formula	system	theory	remark	core-level Hf 4f binding-energy shift (relative to the mean line inside the monoclinic HfO2 without the defect) [eV]
monoclinic HfO2(001) on amorphous SiO2	Hf atom (bonded to 5 O at 1.97 to 2.29 Å; 1.9 Å from the defect's centre; 1.1 Å into the monoclinic HfO2 from the interface) at an O vacancy (charge +1; spin moment 1 μB; 0.7 Å into the monoclinic HfO2 from the interface) in a stack	r2SCAN ΔSCF on HSE06 geometries	atoms' shifts narrowly missed their lab check; one small model of the interface; the mean of any spin-split line; the frozen core made Hf's shifts 21% too large in test molecules	0.14